Computed values

[PBEsol] ordered Hf0.5Ti0.5C [P4/mmm]: mean density of states in a window of roughly ±0.2 eV centred on EF = 0.151 states/eV per atom, average Fermi velocity = 5.323 10⁵ m/s, Hill shear modulus = 185.7 GPa, VRH-averaged elastic modulus E = 448.2 GPa, single-crystal elastic constant C11 = 495.4 GPa, single-crystal elastic constant C12 = 158.8 GPa
[LDA] full-Heusler Co2ZrGa [Fm-3m]: mean density of states in a window of roughly ±0.2 eV centred on EF = 0.992 states/eV per atom, average Fermi velocity = 2.211 10⁵ m/s, spin polarization around the Fermi energy = 5.22 %, maximum local spin moment = 0.136 Bohr magnetons
[PBE] V3Mn3Sn2 [Pm], +2% uniaxial strain along [010], other dimensions held (remark: doubtful): mean density of states in a window of roughly ±0.2 eV centred on EF = 0.720 states/eV per atom, spin polarization around the Fermi energy = 10.25 %, maximum local spin moment = 2.453 Bohr magnetons
[PBE] nickel trialuminide [R-3m], +1.5% uniaxial strain along [0001]: mean density of states in a window of roughly ±0.2 eV centred on EF = 0.340 states/eV per atom, average Fermi velocity = 6.604 10⁵ m/s, strain energy per atom = 1.511 meV atom⁻¹, applied uniaxial stress (σ > 0 for tension) = 2.110 GPa
[TPSS] CoRuNi2Si4 [Pm]: mean density of states in a window of roughly ±0.2 eV centred on EF = 0.378 states/eV per atom, spin polarization around the Fermi energy = -33.08 %, maximum local spin moment = 0.385 Bohr magnetons
[r2SCAN] ZrMoN2 [P-6m2], -2% biaxial strain in the (10-10) plane: mean density of states in a window of roughly ±0.2 eV centred on EF = 0.438 states/eV per atom, strain energy per atom = 14.46 meV atom⁻¹, mean in-plane stress σ∥ (positive = tensile) = -10.60 GPa
[PBE] Pb2SnNbO6 [P4/mmm]: mean density of states in a window of roughly ±0.2 eV centred on EF = 0.342 states/eV per atom
[PBE] YInAl2As4 [P4/mmm]: mean density of states in a window of roughly ±0.2 eV centred on EF = 0.336 states/eV per atom
[PBE] Ta2V3CN4 [P3m1], +2.4% biaxial strain in the (10-10) plane: mean density of states in a window of roughly ±0.2 eV centred on EF = 0.400 states/eV per atom, strain energy per atom = 24.50 meV atom⁻¹, mean in-plane stress σ∥ (positive = tensile) = 16.09 GPa
[r2SCAN] Li2NbSe2 [P-4m2], +2.4% biaxial strain in the (001) plane: mean density of states in a window of roughly ±0.2 eV centred on EF = 0.764 states/eV per atom, strain energy per atom = 4.391 meV atom⁻¹, mean in-plane stress σ∥ (positive = tensile) = 1.415 GPa
[TPSS] ordered Hf0.75Zr0.25N [Pm-3m]: mean density of states in a window of roughly ±0.2 eV centred on EF = 0.317 states/eV per atom
[revPBE] WTi2CrN4 [P-3m1] (remark: not the ground state): mean density of states in a window of roughly ±0.2 eV centred on EF = 0.423 states/eV per atom, spin polarization around the Fermi energy = -12.87 %, maximum local spin moment = 1.780 Bohr magnetons
[PBE] α-manganese sulfide [Fm-3m] (remark: not the ground state): mean density of states in a window of roughly ±0.2 eV centred on EF = 0.523 states/eV per atom, average Fermi velocity = 5.484 10⁵ m/s, spin polarization around the Fermi energy = -5.21 %, Hill shear modulus = 39.83 GPa, VRH-averaged elastic modulus E = 95.40 GPa, single-crystal elastic constant C11 = 108.6 GPa; vs measured: C11 143 GPa (NaCl structure)
[PBEsol] ordered PdNiSi0.5Ge1.5 [Pm], +1.5% uniaxial strain along [100]: mean density of states in a window of roughly ±0.2 eV centred on EF = 0.350 states/eV per atom, strain energy per atom = 1.634 meV atom⁻¹, applied uniaxial stress (σ > 0 for tension) = 2.112 GPa
[PBEsol] Mn3Ga [Pm], +1.5% biaxial strain in the (001) plane, other dimensions held: mean density of states in a window of roughly ±0.2 eV centred on EF = 0.947 states/eV per atom, maximum local spin moment = 2.453 Bohr magnetons, strain energy per atom = 5.564 meV atom⁻¹, mean in-plane stress σ∥ (positive = tensile) = 5.459 GPa; vs measured: unstrained Mn3Ga (D0_22, I4/mmm): ordered moment 3.29 μB (for Mn, 2b site, total magnitude, tilted 21 deg from c-axis, neutron diffraction)
[rVV10] AgGa3 [P63/mmc] (remark: doubtful): mean density of states in a window of roughly ±0.2 eV centred on EF = 0.344 states/eV per atom
[PBE] Pd2NiPtGe4 [Pm], -2.4% biaxial strain in the (001) plane: mean density of states in a window of roughly ±0.2 eV centred on EF = 0.343 states/eV per atom
[r2SCAN+D3(BJ)] YCl [Pm-3m]: mean density of states in a window of roughly ±0.2 eV centred on EF = 0.324 states/eV per atom, average Fermi velocity = 8.975 10⁵ m/s, relative energy E_rel (reference: R-3m structure) = 511.1 meV atom⁻¹
[r2SCAN] Ru7Rh [Amm2]: mean density of states in a window of roughly ±0.2 eV centred on EF = 0.825 states/eV per atom
[revTPSS] ScTaN2 [P63/mmc], +2.25% shear strain between [11-20] and [0001]: mean density of states in a window of roughly ±0.2 eV centred on EF = 0.015 states/eV per atom
[PBEsol] ErZnPb [F-43m], +1.5% biaxial strain in the (001) plane (remark: not the ground state): mean density of states in a window of roughly ±0.2 eV centred on EF = 2.372 states/eV per atom, average Fermi velocity = 0.805 10⁵ m/s, spin polarization around the Fermi energy = -88.91 %, maximum local spin moment = 2.345 Bohr magnetons, strain energy per atom = 2.996 meV atom⁻¹, mean in-plane stress σ∥ (positive = tensile) = 1.375 GPa
[LDA] WMo2 [P-3m1]: mean density of states in a window of roughly ±0.2 eV centred on EF = 0.571 states/eV per atom, average Fermi velocity = 7.621 10⁵ m/s
[LDA (VWN)] ordered Ni2Ge0.5Sn0.5 [P-6m2]: mean density of states in a window of roughly ±0.2 eV centred on EF = 0.628 states/eV per atom
[r2SCAN] InGa2N2As [P3m1]: mean density of states in a window of roughly ±0.2 eV centred on EF = 0.075 states/eV per atom